DFT results

Calculations on the initial uptake of trichloro(cyclopentadienyl)hafnium with no inhibitor on bare Cu(111) versus amorphous HfO2 with 6.7 OH per nm² (precursor at 10 Pa) with transition-state theory on optB88-vdW//r²SCAN+rVV10 (no better than guessing on published processes) (remark: r2SCAN+rVV10 missed its lab check on sticking probabilities; first steps on ideal surfaces, not a film's selectivity; one patch of a glass that a learned potential made; the limits are for a further step that takes 1 s or no time; this approach missed its lab check on selectivity; uptake on HfO2 may be too high) yield a lower limit of log10 of the uptake-rate ratio Cu(111)/HfO₂ at 150 °C of -8.9, a lower limit of log10 of the uptake-rate ratio Cu(111)/HfO₂ at 250 °C of -10.6, a lower limit of log10 of the uptake-rate ratio Cu(111)/HfO₂ at 350 °C of -11.7, an upper limit of log10(R_Cu(111)/R_HfO₂) for uptake at 150 °C of 0.0, an upper limit of log10(R_Cu(111)/R_HfO₂) for uptake at 250 °C of -0.3 and an upper limit of log10(R_Cu(111)/R_HfO₂) for uptake at 350 °C of -0.8.